{"compound": "Ag3V", "space_group": "Pm-3m", "method": "r²SCAN", "V/N [Å³/atom]": 17.3}
{"compound": "LaGaB2O6", "space_group": "R-3", "system": "on the lattice of YGaB2O6", "method": "HSE06+BSE", "remark": "doubtful", "binding energy of the lowest zero-momentum exciton [eV]": 1.278, "optical gap (lowest bright exciton) [eV]": 6.650, "RI at 589 nm (incl. excitons)": 1.876}
{"compound": "Mo6BaKTe6", "space_group": "P-6", "method": "HSE", "calculated VBM–CBM gap [eV]": 0.00}
{"compound": "Pd3Au4FeMn", "space_group": "P-1", "system": "P-1 order with 100% unlike pairs", "method": "r²SCAN", "density ρ [g/cc]": 14.21, "mean nearest-neighbour distance [Å]": 2.756, "cell parameter a [Å]": 4.906, "b [Å]": 7.457, "c lattice constant [Å]": 8.422}
{"compound": "ordered In0.5Ga0.25Al0.25Sb", "space_group": "P3m1", "method": "PET-OMAD-S (machine-learned potential)", "formation energy from the elements [eV per atom]": -0.08}
{"compound": "Ag12Sn3Au", "space_group": "Fmm2", "method": "PET-MAD-S 1.6 (machine-learned potential)", "bulk modulus B_0 [GPa]": 81}
{"compound": "vacancy-ordered double perovskite Rb2SeBr6", "space_group": "Fm-3m", "system": "at 8 GPa", "method": "PET-OMAD-S (machine-learned potential)", "V/N [Å³/atom]": 24.9}
{"compound": "Rh7Mn", "space_group": "Fm-3m", "method": "r²SCAN", "density of states within about 0.4 eV of the Fermi energy [states/eV per atom]": 1.169, "largest on-site spin moment [Bohr magnetons]": 3.900}
{"compound": "Be3CdZn3S7", "space_group": "R3m", "method": "PET-OMAD-S (machine-learned potential)", "VRH shear modulus G [GPa]": 34.21, "Hill-averaged Young's modulus [GPa]": 89.64, "c11 [GPa]": 128.0, "c12 [GPa]": 51.16, "c13 [GPa]": 46.71, "c33 [GPa]": 166.6}
{"compound": "Ni2GeO4", "space_group": "Fd-3m", "system": "at 5 GPa", "method": "HSE", "largest on-site spin moment [Bohr magnetons]": 1.706, "50th-percentile optical transition energy [eV]": 11.61, "measured": "Ni2GeO4 (cubic, Fd-3m) at ambient pressure: ordered moment = 2.2 μB (for Ni, 4.2 K)"}
{"compound": "ordered NaBa0.5Sr0.5BO3", "space_group": "Cm", "method": "M06", "calculated VBM–CBM gap [eV]": 6.18}
{"compound": "Cu2Pd5Mg", "space_group": "I4/mmm", "method": "PET-MAD-S 1.6 (machine-learned potential)", "formation energy from the elements [eV per atom]": -0.30}